Calculated properties

Within r2SCAN+rVV10, C20H6F10N2 [P-1, #2] is found to have a nitrogen electric field gradient (Vzz) of -10.1 ×10²¹ V/m², a η of the EFG at N of 0.27, a N quadrupolar coupling constant CQ (absolute value) of 4.99 MHz and a maximum nitrogen nuclear quadrupole resonance (NQR) frequency of 4.08 MHz.

Within r2SCAN+rVV10, C13H19NO2 [Cc, #9] is found to have a nitrogen electric field gradient (Vzz) of -9.30 ×10²¹ V/m², a η of the EFG at N of 0.05, a N quadrupolar coupling constant CQ (absolute value) of 4.60 MHz and a maximum nitrogen nuclear quadrupole resonance (NQR) frequency of 3.51 MHz.

Within r2SCAN, La2Mg6Ag3 [P-62m, #189] is found to have a lanthanum electric field gradient (Vzz) of -1.77 ×10²¹ V/m², a η of the EFG at La of 0.00, a La quadrupolar coupling constant CQ (absolute value) of 8.83 MHz, a maximum lanthanum nuclear quadrupole resonance (NQR) frequency of 1.89 MHz, a silver electric field gradient (Vzz) of 1.11 ×10²¹ V/m² and a η of the EFG at Ag of 0.48.

Within r2SCAN, MgGa2GeO6 [C2/c] is found to have a magnesium electric field gradient (Vzz) of -1.78 ×10²¹ V/m², a η of the EFG at Mg of 0.66, a Mg quadrupolar coupling constant CQ (absolute value) of 8.54 MHz, a maximum magnesium nuclear quadrupole resonance (NQR) frequency of 2.39 MHz, a gallium electric field gradient (Vzz) of -5.77 ×10²¹ V/m² and a η of the EFG at Ga of 0.75.

Sc2Ni2Ge [Immm, #71] was studied in r2SCAN, where its scandium electric field gradient (Vzz) equals 2.01 ×10²¹ V/m², its η of the EFG at Sc equals 0.69, its Sc quadrupolar coupling constant CQ (absolute value) equals 10.7 MHz, its maximum scandium nuclear quadrupole resonance (NQR) frequency equals 2.18 MHz, its nickel electric field gradient (Vzz) equals 5.38 ×10²¹ V/m² and its η of the EFG at Ni equals 0.19.

Within r2SCAN+rVV10, PdC10N2H8Cl4 [P-1] is found to have a nitrogen electric field gradient (Vzz) of -4.29 ×10²¹ V/m², a η of the EFG at N of 0.03, a N quadrupolar coupling constant CQ (absolute value) of 2.12 MHz and a maximum nitrogen nuclear quadrupole resonance (NQR) frequency of 1.61 MHz.

Ca2Pt3AlSi4 [P-4m2, #115] was studied in r2SCAN, where its calcium electric field gradient (Vzz) equals 1.54 ×10²¹ V/m², its η of the EFG at Ca equals 0.16, its Ca quadrupolar coupling constant CQ (absolute value) equals 1.52 MHz, its maximum calcium nuclear quadrupole resonance (NQR) frequency equals 0.324 MHz, its aluminum electric field gradient (Vzz) equals -1.70 ×10²¹ V/m² and its η of the EFG at Al equals 0.00.

Within r2SCAN+rVV10, BiAlSe2 [R-3m, #166] is found to have a bismuth electric field gradient (Vzz) of 59.1 ×10²¹ V/m², a η of the EFG at Bi of 0.00, a Bi quadrupolar coupling constant CQ (absolute value) of 603 MHz, a maximum bismuth nuclear quadrupole resonance (NQR) frequency of 100 MHz, an aluminum electric field gradient (Vzz) of 0.01 ×10²¹ V/m² and a selenium electric field gradient (Vzz) of 9.40 ×10²¹ V/m².